* MgAl2O4 spinel (Fd-3m), Pd on Mg's site: r²SCAN (remark: the spin is unsure) local magnetic moment on the Pd atom in charge state +3, within its PAW sphere 0.53 μ_B, local magnetic moment on the Pd atom in charge state +2, within its PAW sphere 1.06 μ_B, local magnetic moment on the Pd atom in charge state +1, within its PAW sphere 1.67 μ_B, local magnetic moment on the Pd atom in charge state 0, within its PAW sphere 1.36 μ_B, local magnetic moment on the Pd atom in charge state -1, within its PAW sphere 0.78 μ_B